DFT results

According to MACE-MPA-0+D3(BJ) (machine-learned potential), InAl4PSb4 (I-4, #82) has an atomic volume of 27.6 Å³ per atom.